DFT results

Er₂ScNi₂ [I4/mmm] / r2SCAN / ρ: 8.33 g cm⁻³ / energy relative to competing phases: 56 meV atom⁻¹ / DOS(E_F): 0.84 per eV per atom
Pb₂InI₅ [I4/mcm] / r²SCAN+rVV10 / ρ: 6.53 g cm⁻³ / energy relative to competing phases: 16 meV atom⁻¹ / cohesive energy: 2.68 eV per atom
Th₂RuPdPb [Pmc2₁] / PBEsol / ρ: 12.71 g cm⁻³ / DOS(E_F): 0.64 per eV per atom
SrBiSbO6 [P312] / r²SCAN+rVV10 / ρ: 6.30 g cm⁻³ / energy relative to competing phases: 27 meV atom⁻¹ / cohesive energy: 4.55 eV per atom